DFT results

- Pca2_1 HfO₂ (101) slab in vacuum (8 cation layers), P ∥ c, 1 H₂O(ads) per face and 1 H⁺ transferred (+ face → − face) per 36 Å² cell: r2SCAN+rVV10 (remark: not checked against measurements; the bare film is only metastable) total adsorption energy E_ads of H₂O per cell, referenced to the clean film (negative = exothermic) -5.702 eV
- Pca2_1 Hf₀.₅Zr₀.₅O₂ (011) slab in vacuum (8 cation layers), P ∥ c, Hf/Zr layer-ordered, ε = +1.5% biaxial, 1 OH⁻ on the +P face and 1 H⁺ on the −P face per 39 Å²: r2SCAN on r2SCAN+rVV10 geometries (remark: not checked against measurements; the bare film is only metastable) E_ads per charge pair put on the faces of the bare film by taking up H₂O (negative if favourable) -3.161 eV
- a free-standing (110) film of 10 cation layers cut from rock salt (Fm-3m) GaN, 2×2 cell, with 3 H2O taken up on each face per 50 Å² cell: PBEsol on r2SCAN+rVV10 geometries (remark: the same calculation in r2SCAN+rVV10 missed its lab check; the film's outer layers changed phase; the bare film is only metastable) E_ads per H₂O on the clean slab (negative if exothermic) -3.441 eV
- a free-standing (001) film of 6 cation layers cut from tetragonal (P42/nmc) ZrO2, indexed on a 3.6 × 3.6 × 5.2 Å cell, with 2 × (O replaced by NH) on each face per 26 Å² cell: r2SCAN on r2SCAN+rVV10 geometries (remark: not checked against measurements; the bare film is only metastable) substitution energy relative to the clean slab, per O replaced by NH, with NH₃ as reactant and H₂O as by-product (negative if exothermic) 1.191 eV